{"formula": "melt-quenched amorphous InGaZnO4 (quench rate 3 K/ps)", "case": "Ga atom (bonded to 4 O; 3.87 Å from the defect) at an O vacancy (charge 0; the missing O was bonded to 2 In and 1 Zn; nearest metals Zn at 1.6 Å, In at 1.9 Å, In at 1.9 Å, Ga at 3.3 Å and Zn at 3.6 Å)", "xc": "r2SCAN", "remark": "not checked against measurements; a learned potential made the glass; with the core hole its sign may differ", "Ga 1s binding energy shift without final-state effects, relative to the Ga average in the defect-free film [eV]": -0.55, "initial-state chemical shift of the Ga 1s XPS binding energy from the same atom's defect-free value [eV]": 0.01}